First-principles data

[r2SCAN+rVV10] amorphous SiO₂ surface at a coverage of 4.1 OH per nm², O atom (in a molecule with no bond to the surface; bonded to C and Si; accepting an H bond from O; one of 2 alike) of intact adsorbed Si(nPr)(OMe)3, adsorbed at an areal density of 0.69/nm² (remark: one small patch, and a learned potential made the glass; the surface is metastable, as it has a lower form): bonded O–C distance = 1.43 angstrom, bonded O–Si distance = 1.66 angstrom, length of the hydrogen bond accepted from oxygen, measured between H and the acceptor = 1.68 angstrom, vertical position with respect to the top non-H surface atom prior to adsorption = 0.2 angstrom